Crystal, Symmetry, Case, Theory, Remark, Result, expt.
Mg2Lu2Pt3, R-3m, -, PET-OMat-S (machine-learned potential), -, softest optical mode frequency at q = 0 (negative if unstable) 57.12 cm-1, -
IrNi5, C2/m, under uniaxial strain of +0.8% in the [001] direction, r2SCAN, -, DOS near EF (about ±0.2 eV) 1.149 states/eV per atom; electron spin polarization in an energy window around EF -66.25 %; maximum spin magnetic moment on a single atom 0.860 μ_B, -
Cd6S2Se3Te, Pm, under uniaxial strain of +1.6% in the [001] direction, Stillinger-Weber (force field), -, volume per atom 27.9 Å³/atom, -
cadmium(II) selenide, R-3m, -, M06-SX, -, electron band mass 0.12 mₑ, CdSe (P63mc): electron mass 0.13 m_e (mean value)
carbon diselenide, P-3m1, -, HSE06, doubtful: it includes the strain energy of another functional's geometry, E_form 1.61 eV/atom, -
MgAg2SiTe3S, P1, -, PBEsol, -, density ρ 5.127 g/cm3; average nearest-neighbour interatomic distance 2.433 Å; unit cell dimension a 6.109 Å; cell length b 6.116 Å; length of lattice vector c 7.241 Å; Mg-site bond distance averaged over the first neighbor shell 2.452 Å, -
CoAu3Sn4, P-3m1, -, HSE06, without LO-TO splitting, highest Γ-point phonon frequency 237 cm-1, -
AuInS2, P42/m, -0.5% biaxial strain in the (001) plane, MGGAC, -, calculated smallest direct gap 3.870 eV, -